With r²SCAN+rVV10//rev-vdW-DF2, we obtain for the reaction MoCp(CO)* → Mo(CO)* + (Cp)* on Mo(111) (remark: this method puts whole depositions too far uphill) an energy change of the surface reaction, each species adsorbed on its own of 0.22 eV.

Calculations on the reaction Si2H5* + H* → SiH2* + SiH4(g) (elimination from an adsorbed fragment; the group's SiH3 leaves with the other site's H, and its Si atom bonds to that site) at the two atoms of one dimer (Si-Si2H5 and Si-H) on 2×1-reconstructed Si(001), otherwise H-terminated (2.36 nm² slab cell) with r²SCAN+rVV10 (remark: not checked against measurements) yield an energy barrier of 2.59 eV and an Eb,rev referenced to the adsorbed products of 1.47 eV.